Calculated properties

1. Sr4Hf3SnO12 [P-1]: r2SCAN shifted to the HSE06 gap absorption threshold for vertical transitions at α = 1 μm⁻¹ 6.11 eV, computed absorption onset energy minus bandgap 0.18 eV, absorption threshold for vertical transitions at α = 10 μm⁻¹ 6.56 eV, linear absorption coefficient (direct transitions, 589 nm) 0.00 per μm, theoretical maximum power conversion efficiency of a 0.5 μm thick solar cell from direct absorption 0.0 %
2. Rb2Sb4O11 [C2/m]: r²SCAN Pugh ratio (K/G) 1.94, compressional wave velocity 5.21 km/s, transverse sound velocity 2.88 km/s, Debye-averaged speed of sound 3.21 km/s, θD 381 K, minimum phonon thermal conductivity 0.97 W/m·K
3. monoclinic Sc₆SnAs₃P₂ [C2/m]: r²SCAN average Sc Bader charge 1.65 e, average Sn Bader charge -1.31 e, average As Bader charge -1.67 e, average P Bader charge -1.78 e
4. trigonal AgCoIrF₆ [P-31c]: r2SCAN+U electric field gradient Vzz at Ag -2.25 ×10²¹ V/m², asymmetry parameter η of the Ag EFG tensor 0.00, electric field gradient Vzz at Co 9.81 ×10²¹ V/m², asymmetry parameter η of the Co EFG tensor 0.00, unsigned quadrupole coupling constant (QCC) of Co 99.6 MHz, frequency of the uppermost Co NQR line 21.3 MHz
5. Ta3RhIr2 [P4/mmm]: r²SCAN rigidity modulus 106 GPa, elastic modulus (E) 282 GPa, Poisson's ratio 0.33, mass density 18.1 g/cm³, bulk modulus B 281 GPa, universal elastic anisotropy index 0.90
6. monoclinic Sr₂Ag(AsO₄)₂ [C2/m]: r²SCAN electric field gradient Vzz at Ag -4.79 ×10²¹ V/m², asymmetry parameter η of the Ag EFG tensor 0.92, electric field gradient Vzz at Sr -6.20 ×10²¹ V/m², asymmetry parameter η of the Sr EFG tensor 0.97, unsigned quadrupole coupling constant (QCC) of Sr 45.7 MHz, frequency of the uppermost Sr NQR line 7.01 MHz
7. Ba4PI2Br [P2/m]: r2SCAN+rVV10 electric field gradient Vzz at P -0.75 ×10²¹ V/m², asymmetry parameter η of the P EFG tensor 0.21, electric field gradient Vzz at Br -1.30 ×10²¹ V/m², asymmetry parameter η of the Br EFG tensor 0.43, unsigned quadrupole coupling constant (QCC) of Br 9.74 MHz, frequency of the uppermost Br NQR line 5.01 MHz
8. tetragonal CaCoIrP₂ [I-4m2]: r²SCAN cobalt 3d occupation number per atom 8.0, Co 3d-band center vs. EF (occupied states) -2.30 eV, iridium 5d occupation number per atom 8.1, Ir 5d-band center vs. EF (occupied states) -4.04 eV, phosphorus 3p occupation number per atom 3.8, P 3p-band center vs. EF (occupied states) -5.38 eV
9. Ba2CaF8 [C2/m]: r²SCAN unsigned quadrupole coupling constant (QCC) of Ca 3.53 MHz, frequency of the uppermost Ca NQR line 0.748 MHz
10. monoclinic RbOH·H₂O [P2₁/c]: r²SCAN E_above_hull 0.0 meV atom⁻¹, E_coh 3.53 eV atom⁻¹, mass density 2.90 g/cm³
11. rhombohedral Am₇O₁₂ [R-3]: r²SCAN Am 6d partial density of states at the Fermi level per eV per Am atom 0.028, Am 5f partial density of states at the Fermi level per eV per Am atom 0.81, O 2p partial density of states at the Fermi level per eV per O atom 0.11
12. Zn4P6N12S [I-43m]: r²SCAN E_f -0.69 eV atom⁻¹
13. cubic CuAgAuAl [F-43m]: r²SCAN closest Ag–Al contact distance 2.69 angstrom, closest Cu–Ag contact distance 2.69 angstrom, closest Cu–Au contact distance 2.69 angstrom
14. monoclinic Sr₂IrSi₂ [C2/m]: r²SCAN (remark: metallic, and in good metals electrons carry most of the heat) Pugh ratio (K/G) 1.47, compressional wave velocity 4.22 km/s, transverse sound velocity 2.52 km/s, Debye-averaged speed of sound 2.79 km/s, θD 289 K, minimum phonon thermal conductivity 0.62 W/m·K
15. Cs3TmAc2Se6 [C2/m]: r2SCAN+rVV10 shifted to the HSE06 gap (remark: 4f levels left out) absorption threshold for vertical transitions at α = 1 μm⁻¹ 3.29 eV, computed absorption onset energy minus bandgap 0.29 eV, absorption threshold for vertical transitions at α = 10 μm⁻¹ 3.50 eV, linear absorption coefficient (direct transitions, 589 nm) 0.00 per μm, theoretical maximum power conversion efficiency of a 0.5 μm thick solar cell from direct absorption 2.1 %
16. triclinic C₁₆H₂₀CoO₁₀ [P-1]: r2SCAN+rVV10 shifted to the HSE06 gap refractive index at 589 nm for light polarized at 48° to a 1.50, refractive index for 589 nm light polarised at an angle of 34° to the b-axis 1.78, principal index of refraction at λ = 589 nm with vibration direction 39° from c 1.91